- fluorine-covered α-cristobalite SiO2(101) at 4.9 F atoms/nm², etch step (*O)2SiF2 + HCl(g) → (*O)SiClF2 + *OH (HCl breaking the Si-O back bond; once the site has reacted with 1 HF), 1.63 nm² cell: HSE06-D3(BJ)//r2SCAN+rVV10 with a ωB97M-V cluster correction (remark: not checked against measurements) adsorption energy before reaction (negative if bound) -0.19 eV, reaction energy (from the separated reactants to the product) 0.40 eV
- Si(100)-(2×1), with one H on each dimer atom, etch step H2O2(g) → H2O (near the surface, with no covalent bond to it) + O (on its neighbour Si and the site's own Si), with the surface's Si-Si (the named bond) parted (the first reaction of H2O2 near the Si-Si back bond of (*Si)2Si(OH)2; once the site has reacted with 1 H2O), 1.18 nm² cell: rev-vdW-DF2//r2SCAN+rVV10 (remark: not checked against measurements) adsorption energy before reaction (negative if bound) -0.56 eV, reaction energy (from the separated reactants to the product) -5.41 eV
- clean m-HfO2(001), etch step *HfBr2 + HBr(g) → *HfBr2-Br + H (on 1 O) (HBr splitting its H-Br bond; once the site has reacted with 2 HBr), 1.06 nm² cell: RPBE//r2SCAN+rVV10 (remark: not checked against measurements; the surface is metastable, as it has a lower form) adsorption energy before reaction (negative if bound) 0.11 eV
- β-Si3N4(0001) with 6.0 NH2 and 6.0 NH per nm², reaction N-AlMe(OiPr)* + NH3 → N-Al(NH2)(OiPr)* + CH4 (co-reactant's ligand exchange; following N-H* + AlMe2(OiPr) → N-AlMe(OiPr)* + CH4; the grafted Al is bonded to one N and two NH2 of the surface), 1.50 nm² cell: rev-vdW-DF2//r2SCAN+rVV10 (remark: not checked against measurements) adsorption energy before reaction (negative if bound) -0.35 eV, reaction energy (from the separated reactants to the separated products) -0.86 eV, reaction energy (from the separated reactants to the adsorbed products, before desorption) -1.00 eV, desorption energy of the gaseous product 0.14 eV
- H-saturated Si(001)-(2×1) surface, reaction Si2Cl6(g) + H* → SiCl3* + SiHCl3(g) (exchange with a surface group; the two bonds swap partners) at a surface Ge atom next to Si, 2.36 nm² cell: HSE06-D3(BJ)//r2SCAN+rVV10 with a ωB97M-V cluster correction (remark: not checked against measurements) adsorption energy before reaction (negative if bound) -0.65 eV, reaction energy (from the separated reactants to the separated products) -0.83 eV, reaction energy (from the separated reactants to the adsorbed products, before desorption) -1.22 eV, desorption energy of the gaseous product 0.40 eV